Q: What does r2SCAN+rVV10//rev-vdW-DF2 give for adsorbed C2H2 on Si-terminated tetragonal MoSi2(112) (remark: the same calculation in rev-vdW-DF2 missed its lab check on binding energies)?
A: The harmonic free energy of adsorption at 10 Pa (200 °C) is -1.28 eV, the harmonic free energy of adsorption at 10 Pa (300 °C) is -1.02 eV and the harmonic free energy of adsorption at 10 Pa (400 °C) is -0.76 eV.

Q: What does r2SCAN+rVV10//rev-vdW-DF2 give for adsorbed CH3Br on the Si termination of C49-TiSi2(021) (indexed with a < c < b) (remark: the same calculation in rev-vdW-DF2 missed its lab check on binding energies)?
A: The harmonic free energy of adsorption at 10 Pa (200 °C) is 0.74 eV, the harmonic free energy of adsorption at 10 Pa (300 °C) is 0.96 eV and the harmonic free energy of adsorption at 10 Pa (400 °C) is 1.17 eV.

Q: What does r2SCAN+rVV10//rev-vdW-DF2 give for Al(acac)Cl2 adsorbed on Al/Sc-terminated Al3Sc(111) (acac: acetylacetonate) (remark: the same calculation in rev-vdW-DF2 missed its lab check on binding energies)?
A: The harmonic free energy of adsorption at 10 Pa (200 °C) is -0.45 eV, the harmonic free energy of adsorption at 10 Pa (300 °C) is -0.14 eV and the harmonic free energy of adsorption at 10 Pa (400 °C) is 0.16 eV.

Task: estimate the r2SCAN+rVV10//rev-vdW-DF2 result for H2O adsorbed on Ni/Si-terminated NiSi(111) (remark: the same calculation in rev-vdW-DF2 missed its lab check on binding energies).
Answer: harmonic free energy of adsorption at 10 Pa (200 °C) 0.33 eV, harmonic free energy of adsorption at 10 Pa (300 °C) 0.55 eV and harmonic free energy of adsorption at 10 Pa (400 °C) 0.77 eV